| Compound | Space group | Functional | Result |
|---|---|---|---|
| AlFeV | I4mm | r2SCAN | position of the reflectivity dip 570 nm; minimum reflectance of the dip 49 % |
| WCr3B4 | Imm2 | r2SCAN | avg. Bader charge (W) 0.78 e; avg. Bader charge (Cr) 0.86 e; avg. Bader charge (B) -0.84 e |
| Tutton salt Rb2Zn(SeO4)2·6H2O | - | r2SCAN shifted to the HSE06 gap | RI at 589 nm (almost normal to the bc plane) 1.55; index of refraction for b-polarized light (589 nm) 1.56; n(589 nm) at 6° from c 1.56 |
| BiZr2Sb | P6_3/mmc | r2SCAN+rVV10 | resistivity × MFP, worst axis 49.4 ×10⁻¹⁶ Ω m² |
| CuMg3Sc3Ge2 | P-62m | r2SCAN | Sc 3d partial density of states at the Fermi level per eV per Sc atom 0.61; Cu 3d partial density of states at the Fermi level per eV per Cu atom 0.034; Ge 4s partial density of states at the Fermi level per eV per Ge atom 0.002; Ge 4p partial density of states at the Fermi level per eV per Ge atom 0.080 |
| ordered Sr2.5Ca0.5As2 | Immm | r2SCAN+rVV10 | real part of the dielectric function at 633 nm 9.9; imaginary part of the dielectric function at 633 nm 2.6 |
| elpasolite FeKRb2F6 | - | r2SCAN+U | shear modulus G 17.7 GPa; Young's modulus 46.6 GPa; Poisson ratio (ν) 0.31; D_calc 3.61 g/cc; bulk modulus 41.9 GPa; universal anisotropy index A^U 2.4 |
| SnCoLa4Sb | Cmcm | r2SCAN | lightness (L*) 73; a* coordinate in CIELAB color space -2; CIELAB b* 4; CIE 1976 a,b chroma 5 |
| In2MnSc6 | P-62m | r2SCAN | interband contribution to ε_2 at 3 eV 11; interband contribution to ε_2 at 5 eV 5.4 |
| PdNi7Fe4 | P-1 | r2SCAN | formation energy -0.05 eV/atom |
| Ag2Ba5 | C2/c | r2SCAN | per-atom electron population of the occupied Ba(5p) states 6.0; DOS-weighted average of E − E_F over occupied Ba 5p states -14.66 eV; per-atom electron population of the occupied Ag(4d) states 9.9; DOS-weighted average of E − E_F over occupied Ag 4d states -4.93 eV |
| Ba2InSi | Amm2 | r2SCAN | ħω_p 1.81 eV; v_F,rms 2.99 ×10⁵ m/s; electrical resistivity times electron MFP 46.2 ×10⁻¹⁶ Ω m²; lowest plasma frequency ω_p 1.04 eV; largest intraband plasma frequency 2.21 eV; ρλ along the most favorable axis 31.9 ×10⁻¹⁶ Ω m² |